We ran DFT-r2SCAN on Mg7Ga4 (P-6m2) and found that its enthalpy of formation is -0.14 eV/atom. We ran DFT-r2SCAN on hexagonal HfTiAl (P6<sub>3</sub>/mmc, No. 194) and found that its enthalpy of formation is -0.34 eV/atom. When orthorhombic DyMgCo (Cmcm, No. 63) is calculated with DFT-r2SCAN, the enthalpy of formation is -0.13 eV/atom. When Ag2HgSnTe2Se2 (#1) is calculated with HSE06+D3, the enthalpy of formation is -0.21 eV/atom. We ran DFT-r2SCAN on Li4Ag4In (I4/mmm) and found that its enthalpy of formation is -0.20 eV/atom. We ran optB86b-vdW on galena (lead sulphide) (Fm-3m, No. 225) and found that its enthalpy of formation is -0.60 eV/atom. As measured, it has a formation enthalpy of -100 kJ/mol (298 K). We ran r2SCANh on triclinic Ag<sub>16</sub>Al<sub>15</sub>SbSe<sub>8</sub>S<sub>24</sub> (P1, No. 1) and found that its enthalpy of formation is -0.85 eV/atom. We ran r2SCAN+rVV10 on tetragonal HgCd<sub>3</sub>S<sub>4</sub> (I-42m, No. 121) and found that its enthalpy of formation is -0.64 eV/atom. When orthorhombic silver aluminum oxide is calculated with DFT-HSE06, the enthalpy of formation is -1.98 eV/atom. When SrMg6Zn3 (P21/m) is calculated with r2SCAN+rVV10, the enthalpy of formation is -0.09 eV/atom. When rhombohedral La<sub>3</sub>Ir<sub>2</sub> (R-3, No. 148) is calculated with DFT-PBEsol, the enthalpy of formation is -0.60 eV/atom. We ran DFT-r2SCAN on rhombohedral Mn<sub>6</sub>SbO<sub>12</sub> (R-3, No. 148) and found that its enthalpy of formation is -1.91 eV/atom. When Zn2Ga2O5 (R3m) is calculated with DFT-r2SCAN, the enthalpy of formation is -1.83 eV/atom. We ran DFT-r2SCAN on tetragonal trisodium vanadate (Na<sub>3</sub>VO<sub>4</sub>) (I-42m, No. 121) and found that its enthalpy of formation is -2.34 eV/atom. Experiment gives Na3VO4 (phase not stated) a formation enthalpy of -420 kcal/mol (298 K). When monoclinic Rb<sub>2</sub>Ga<sub>2</sub>Se<sub>3</sub> (C2/m, No. 12) is calculated with r2SCAN+rVV10, the enthalpy of formation is -1.07 eV/atom. We ran DFT-HSE06 on NaInSi2O6 (C2/c) and found that its enthalpy of formation is -2.49 eV/atom. When CaNdTe2 (P4/nmm) is calculated with DFT-r2SCAN, the enthalpy of formation is -1.80 eV/atom. We ran DFT-r2SCAN on Tl3GdI6 (P21/c) and found that its enthalpy of formation is -1.10 eV/atom. We ran DFT-r2SCAN on monoclinic Sm<sub>2</sub>HgO<sub>4</sub> (C2/m, No. 12) and found that its enthalpy of formation is -2.83 eV/atom. We ran r2SCAN+U on zinc aluminate spinel (Fd-3m, No. 227) and found that its enthalpy of formation is -2.98 eV/atom. Measurements on ZnAl2O4 (Fd-3m) find a formation enthalpy of -2071 kJ/mol (298 K). We ran r2SCAN+rVV10 on cubic Er<sub>4</sub>PdHg (F-43m, No. 216) and found that its enthalpy of formation is -0.59 eV/atom. When GdZnGe (P63/mmc) is calculated with DFT-r2SCAN, the enthalpy of formation is -0.74 eV/atom. When tetragonal Mg<sub>2</sub>VO<sub>4</sub> (I4<sub>1</sub>/amd, No. 141) is calculated with r2SCAN+U, the enthalpy of formation is -2.79 eV/atom. When Pd3CuGa (Cmcm) is calculated with DFT-r2SCAN, the enthalpy of formation is -0.45 eV/atom.